Compound  Symmetry  System  Functional  Result
Ru6Al5P  C2/m  Zn substituting for Al (site 2 of 3), 1 in 10  r²SCAN  unit-cell edge length a 7.272 Å; length of lattice vector b 12.56 Å; c lattice constant 4.183 Å; average distance from the dopant site to its 14 nearest neighbors 2.752 Å; lattice volume change on a per-atom basis 0.184 %
Ag2 Ge1 Te4 Zn1  I4̄  As atom occupying a Te lattice site (AsTe), 1 of 16 replaced  r²SCAN  unit-cell edge length a 6.309 Å; c lattice constant 12.07 Å; average distance from the dopant site to its 4 nearest neighbors 2.482 Å; lattice volume change on a per-atom basis -1.698 %
rubidium potassium mercury phosphide Rb₂K₂HgP₂  R3̄m  -  r²SCAN  unit-cell edge length a 5.734 Å; c lattice constant 28.07 Å
intermetallic HfTiCu₃  P4/nmm  Zr atom occupying a Hf lattice site (ZrHf), 1 of 8 replaced  r²SCAN  unit-cell edge length a 3.195 Å; c lattice constant 14.29 Å; average distance from the dopant site to its 10 nearest neighbors 2.761 Å; lattice volume change on a per-atom basis 0.198 %
molybdenum zirconium oxide MoZr₃O₈  C222  -  r²SCAN  unit-cell edge length a 5.667 Å; length of lattice vector b 10.44 Å; c lattice constant 5.671 Å; theoretical density 4.924 g/cc; average nearest-neighbor distance ⟨dNN⟩ 2.045 Å; mean nearest-neighbour (NN) distance of molybdenum for a coordination number of 6 2.045 Å
K2H6PbO6  R-3  P substituting for O, 1 in 24  HSE06  unit-cell edge length a 6.859 Å; c lattice constant 12.85 Å; average distance from the dopant atom to the nearest neighboring atom 1.429 Å; lattice volume change on a per-atom basis 5.124 %
As3 Ga4 N1  Pm  Bi atom occupying an As lattice site (BiAs) (site 1 of 3), 1 of 12 replaced  r²SCAN  unit-cell edge length a 6.278 Å; length of lattice vector b 3.820 Å; c lattice constant 6.660 Å; average distance from the dopant site to its 4 nearest neighbors 2.599 Å; lattice volume change on a per-atom basis 2.453 %
tantalum aluminum carbide Ta₃Al₂C  P4₁32  -  r²SCAN  unit-cell edge length a 7.063 Å